Simulation summary

crystal; case; theory; remark; result
low-density non-crystalline InGaZnO₄ (mass density 5.24 g/cm³); O atom (bonded to 2 In and 1 Zn at 1.97 to 2.14 Å), non-defective cell, melt-quench realization 3; LAK on r2SCAN geometries; "such values missed their lab check; a learned potential made the glass"; ¹⁷O QCC (C_Q) -3.24 MHz
amorphous In-Ga-Zn oxide (In:Ga:Zn = 2:1:1); "O atom (bonded to 2 In and 2 Zn; to 2 In and 1 Zn without the defect; 2.93 Å from the defect) at interstitial H (charge -1; as H on metal; nearest metals Ga at 1.6 Å, Zn at 2.4 Å, In at 2.7 Å, In at 3.3 Å and In at 3.3 Å)"; r²SCAN; "such values missed their lab check; a learned potential made the glass; usually not the lowest form at this charge"; "¹⁷O QCC (C_Q) 3.67 MHz; quadrupolar asymmetry parameter ηQ 0.73"